Simulation summary

Compound & Case & Theory & Result \\
\hline
first transition state of Sn-O bond breaking in the aqueous etching of SnO$_{2}$ by H$_{3}$PO$_{4}$ (modeled with the Sn(OH)$_{3}$-OSn(OH)$_{3}$ cluster) & 1 further explicit water, etchant at 1 mol/L, a path on which the metal first binds the new group; at this point: Sn-O forms & ωB97M-V/SMD//B3LYP-D4 & Sn-O WBO (bond to leaving group) 0.73; intrinsic atomic orbital (IAO) charge on the Sn center 2.00 e; net atomic charge of the leaving O from IAO population analysis -1.02 e; WBI of the forming Sn–O bond 0.07 \\
the transition state in the aqueous cleavage of the Sn-O bond of SnF3-OSn(OH)3 (a cluster model of SnO2) by water & 3 further explicit waters, in pure water, hydrolysis; at this point: Sn-O breaks & ωB97M-V/SMD//B3LYP-D4 & Sn-O WBO (bond to leaving group) 0.04; intrinsic atomic orbital (IAO) charge on the Sn center 2.10 e; net atomic charge of the leaving O from IAO population analysis -0.93 e \\
intermediate in the aqueous cleavage of the Sn-O bond of Sn(OH)3-OSn(OH)2CH3 (a cluster model of a tin-oxo resist) by HCl & 3 further explicit waters, etchant at 1 mol/L, its parts already together, a path on which the metal first binds the new group; at this point: with the bond whole and a new group other than water on the metal & ωB97M-V/SMD//B3LYP-D4 & Sn-O WBO (bond to leaving group) 0.39 \\